Simulation summary

a single O adatom on W(100) by r2SCAN+rVV10 (remark: this method missed its lab check on barriers; the slab's magnetism may be an artefact) → hopping diffusion barrier in the easiest direction 0.752 eV, hopping diffusion barrier in the second easiest direction 0.752 eV
single Mo adatom on N-covered Pt(111) (θ_N = 0.25 ML) by DFT (PBEsol) (remark: not checked against measurements; the adatom is metastable, as it's lower once it enters or rearranges the surface; it may sink or react before it hops; the added element's arrangement is assumed) → hopping diffusion barrier in the easiest direction 0.858 eV